r2SCAN+rVV10 predicts that a surface Zr atom (bonded to 6 O, and to Cl of the adsorbate; 1.3 Å below the adsorbate-free surface's top heavy atom) beside the adsorbed product of the step MoO2Cl2 → MoO2Cl* + Cl* on bare monoclinic ZrO2(-111) (coverage 0.75 per nm²) (remark: the product may have lower forms) has a shortest Zr–O bond of 2.05 Å, a largest bonded Zr–O distance of 2.20 Å and a Zr–Cl(ads) bond length of 2.59 Å.